Calculated properties

molybdenum-doped P6₃mc ZnO with 1.39% substitution on the zinc sublattice (5.9×10²⁰ dopant atoms/cm³), neutral dopants in a periodic supercell, lattice constants fixed at the undoped r2SCAN values, 3m site symmetry, without SOC | r2SCAN (remark: the same calculation in HSE06 missed its lab check) | m*$_{opt}$ (electrons) 0.480 m₀ | unscreened plasma energy ħω_p 1.84 eV
MgZnO2 (Pmc21), interstitial Si, an ordered alloy, in the growth that favours it most, with chemical potentials relative to the elements of -3.1 eV for Si | r2SCAN with HSE06 band edges (remark: a lower state may be missing; the host itself is unstable; the chemical potentials are unsure; an unsure finite-size correction; not checked against measurements) | formation energy in the +4 charge state with the Fermi level at the valence band maximum -5.25 eV | formation energy in the +3 charge state with the Fermi level at the valence band maximum -2.36 eV | formation energy in the +2 charge state with the Fermi level at the valence band maximum 0.09 eV | defect formation energy with E$_{F}$ halfway between the VBM and CBM 2.48 eV
zinc-blende GaAs, hydrogen-oxygen pair (H$_{\mathrm{i}}$–O$_{\mathrm{As}}$), charge 0, C3v symmetry, local vibrational mode: the 3rd highest of 4, shared by the defect's O and H, 2-fold degenerate | r2SCAN (remark: the cell may be too small) | harmonic wavenumber 405 cm-1 | ω$_{harm}$ (64-site cell, 1 k-point) 404 cm-1 | harmonic vibrational frequency with ¹⁸O substituted for ¹⁶O at the defect O atom 388 cm-1
Ag at the Σ13 (431) symmetric tilt boundary with a [$\bar{1}$11] tilt axis in bcc molybdenum, Mo-site substitution, solute areal density 0.99 nm⁻² | r2SCAN + Landauer transport (remark: this method missed its lab check on pure metals' clean boundaries; may not be converged) | RA_doped − RA_clean 0.036 fΩ m² | specific resistance 0.847 fΩ m² | mean electron reflection probability 50.1 % | ballistic Landauer conductance per unit area 0.5918 ×10¹⁵ S/m²
product complex of the gas-phase ligand exchange Rh(acac)(cod) + SiCl4 → Rh(cod)Cl + SiCl3OC(CH3)(CHC(CH3)(O)), singlet; acac: acetylacetonate, cod: 1,5-cyclooctadiene | PBE0-D3(BJ)//ωB97X-D3(BJ) (remark: not checked against measurements) | relative enthalpy at 298 K (vs. separated reactants) -41.4 kJ/mol
scission of a ring bond in cyclo[CCCHCCH(O)CH]*, yielding CHCCCHCCHO*, on Ir(100) | optB88-vdW//rev-vdW-DF2 (remark: the same calculation in rev-vdW-DF2 missed its lab check) | activation barrier relative to the adsorbed reactant 0.61 eV
4H-SiC, carbon-aluminum pair (C$_{\mathrm{i}}$–Al$_{\mathrm{Si}}$), 4H polytype, charge +3, Cs symmetry, local vibrational mode: the highest of 7 found about its light atoms, an asymmetric C-C-C stretch | PBEsol at r2SCAN's lattice (remark: further local modes may be missing) | harmonic wavenumber 1659 cm-1
the aqueous cleavage of the Si-Br bond of Si(SiH3)3-Br (a cluster model of silicon after a halogen's etch) by HF, 1 further explicit water, etchant at 1 mol/L, associative path | LC-ωPBE-D3(BJ)/SMD//B3LYP-D4 (remark: this method missed its lab check; no saddle was found, so a constrained structure stands in for it; in ωB97M-V/SMD it lies below a neighboring minimum, so is no barrier from that side) | relative free energy of TS2 at 25 °C (Si-Br cleavage, separated reactants taken as zero) 36.3 kJ/mol
the gas-phase ligand exchange WH2Cl3 + SiH4 → WH3Cl2 + SiH3Cl | CCSD(T)//ωB97X-D3(BJ) (remark: not checked against measurements; a structure keeps a stray imaginary mode; strong spin-orbit coupling is left out) | 298 K reaction enthalpy 19.9 kJ/mol
alpha-cristobalite SiO$_{2}$ (101) surface carrying 4.9 × 10¹⁴ single silanols/cm², band of the O-H stretch of weakly hydrogen-bonded OH bonded to Si (the higher in wavenumber of 2 such; 2 modes per cell) at the reacting site before the step O-HfCl3* + glycol → O-HfCl2(OCH2CH2OH)* + HCl (earlier: HfCl4 binds at O-H and loses Cl as HCl), A$_{cell}$ = 1.6 nm² | r2SCAN+rVV10 (remark: such values missed their lab check in r2SCAN+rVV10; rough for a hydrogen-bonded group) | anharmonic vibrational frequency in the Morse approximation 3589 cm-1
bare β-Si3N4(0001), surface N atom (bonded to 2 Si, and to C and Co of the adsorbate; 0.3 Å below the adsorbate-free surface's top heavy atom) beside intact adsorbed dicobalt hexacarbonyl tert-butylacetylene, coverage 0.67 per nm² | PBEsol ΔSCF on r2SCAN+rVV10 geometries (remark: its lab check passed, but had no case like this; the surface is metastable, as it has a lower form; partly dissociated, with a bond stretched by over 18%; at best metastable, as a reacted form is lower; a bond of the surface opens) | N 1s core ionization energy (relative to the vacuum level of the surface with no adsorbate, calibrated using one experimental peak) 404.23 eV | N 1s BE shift from the substrate signal 1.42 eV
clean Al(111), ordered monolayer of the phosphonic acid C10H6F17O3P (R-PO(OH)2 → RPO3H* + ½ H2, R = 1H,1H,2H,2H-perfluorodecyl) | optB88-vdW on rev-vdW-DF2 geometries (remark: this kind of calculation missed its lab check) | most stable coverage by energy per molecule (among 2.42, 2.9 and 3.63) 2.90 molecules/nm²
bare Ag(111), ordered monolayer of the alkyne C6H10 (R-C≡CH → RCC* + ½ H2, R = butyl), 3.97 molecules per nm², 2 per cell | rev-vdW-DF2 (remark: this kind of calculation missed its lab check) | film thickness from the topmost atom of the uncoated substrate to the topmost atom of the monolayer, ignoring hydrogen 5.5 Å
an α-In2Se3-type monolayer of In2SeTe2 (Te-In-Se-In-Te from the bottom), in a form that is polar, but stacked as AbBaC, on its own relaxed lattice | PBEsol (remark: not checked against measurements; the gap closes away from the polar form, so it's sensitive to the k-mesh) | ΔE relative to the polar phase 16.65 meV per 5-atom cell
cassiterite (SnO$_{2}$), substitutional technetium impurity at the tin site (Tc$_{\mathrm{Sn}}$), most stable geometry for each charge state | r2SCAN (remark: not checked against measurements) | relaxation volume for q = +2, E$_{F}$ at the VBM -5.2 Å³ | V$_{rel}$ (q = +2, E$_{F}$ = CBM) 11.9 Å³
an O vacancy with added NH near the interface of amorphous Al2O3 on amorphous InGaZnO4, 0.4 Å into the amorphous Al2O3 from interface 2 | HSE06 (remark: one site in one model; includes a wider rearrangement of the stack; a lower state of another sort isn't counted; an unsure charge correction; a lower structure may be missing; the passivant doesn't stay bonded at the defect; not checked against measurements) | ΔE of passivation exchanging atoms with molecular N$_{2}$ and H$_{2}$ (negative means exothermic), E$_{F}$ = midgap of amorphous InGaZnO$_{4}$ -0.76 eV | passivation reaction energy using NH$_{3}$ as the source and giving off H$_{2}$ (negative for exothermic), with E$_{F}$ at mid-gap of amorphous InGaZnO$_{4}$ 0.35 eV
a-Ga-Zn-O (cation ratio Ga:Zn = 5:1), Ga atom (bonded to 4 O; 2.72 Å from the defect) at interstitial H (charge -1; as H on metal; nearest metals Ga at 1.5 Å, Ga at 2.7 Å, Ga at 2.8 Å, Ga at 3.2 Å and Zn at 3.4 Å) | LAK on r2SCAN geometries (remark: such values missed their lab check; a learned potential made the glass; usually not the lowest form at this charge) | NQCC C_Q for Ga-71 -23.5 MHz
near-interfacial V_O defect with one H atom added, a-Al$_{2}$O$_{3}$ on a-SiO$_{2}$, 1.2 Å into the a-Al$_{2}$O$_{3}$ from interface 2 | HSE06 (remark: one site in one model; a lower structure may be missing; the passivant doesn't stay bonded at the defect; includes a wider rearrangement of the stack; an unsure charge correction; not checked against measurements) | binding energy E$_{b}$ referenced to an isolated H atom, positive for a bound state, for the Fermi level at the valence band maximum of amorphous Al$_{2}$O$_{3}$ 4.56 eV
a Si dangling bond (backed by two O and one Si) near the interface of SiO2 on Si(110), 1.4 Å into the amorphous SiO2 from interface 1, total charge 0, reaction: Si-F + H2O → Si-OH + HF | r2SCAN+rVV10 (remark: one path at one site in one model; a route with other bond changes is lower; not checked against measurements) | transition-state energy E$_{TS}$ referenced to the isolated neutral passivated dangling bond and H$_{2}$O(g) 1.18 eV
Si–O bond hydrolysis of Si(OH)$_{3}$-OH in water, in neat water with 4 additional explicit waters, associative route | ωB97M-V/SMD//B3LYP-D4 (remark: this method missed its lab check; in ωB97M-V/SMD it lies below a neighboring minimum, so is no barrier from that side) | G(TS1) − G(separated reactants) for Si–O bond formation with H transfer at 25 °C 78.4 kJ/mol | Gibbs energy ΔG at 25 °C of transition state 2 (2 hydrogen transfers) referenced to infinitely separated reactants 87.9 kJ/mol
vacancy-compensated Y-doped Hf$_{0.25}$Zr$_{0.75}$O$_{2}$ (monoclinic, P21/c) with 6.25% Y on cation sites and 1.56% vacancies on O sites, stress-free, Zr$_{23}$Hf$_{7}$Y$_{2}$O$_{63}$ SQS supercell, one configuration | HSE06 on r2SCAN+rVV10 geometries (remark: not checked against measurements) | E − E_Pca2_1 -59.5 meV per formula unit
Ru (P6$_{3}$/mmc, No. 194), off-center F on the Ru site | r2SCAN | relaxation volume in a 216-site supercell 0.5 Å³ | nearest defect atom–Ru distance 2.15 Å | F defect-atom offset from the site center, Δr 0.73 Å | Q$_{Bader}$(F), defect atom -0.68 e
unsupported 6-cation-layer Hf$_{0.5}$Zr$_{0.5}$O$_{2}$ (101) slab cleaved from the tetragonal P42/nmc phase, indexed on a 3.6 × 3.6 × 5.2 Å cell, Hf and Zr in alternate planes, with 2 H2O taken up on each face, doped with 2 N for O and 1 O vacancy per 45 Å² cell, dopants in the second cation layer at the face with the higher vacuum level before doping | r2SCAN+rVV10 (remark: not checked against measurements; includes a lasting rearrangement of the host) | mean cation-only coordination number of N 4 | ⟨d$_{bond}$⟩ of N 2.145 Å | average Bader charge on the nitrogen atoms -1.71 e | minimum distance between N and the oxygen vacancy 2.32 Å | minimum N–N separation 2.72 Å | shortest distance from O vacancy to N 3.43 Å
MgO (Fm$\bar{3}$m, No. 225), nitrogen-fluorine pair (N$_{\mathrm{O}}$–F$_{\mathrm{O}}$), charge +1, spin 1/2, about C2 symmetry, nucleus: O with 6 Mg at 2.09 to 2.12 Å, 2.97 Å from the atom with the most spin, mean of 2 alike | PBEsol on HSE06 geometries | Fermi contact hyperfine coupling a$_{iso}$ of ¹⁷O -4.26 MHz | anisotropic ¹⁷O hyperfine coupling constant b (A∥ = a + 2b) -6.47 MHz | nuclear quadrupole coupling constant of ¹⁷O -0.57 MHz | atomic spin population (Voronoi partitioning) 0.039 electrons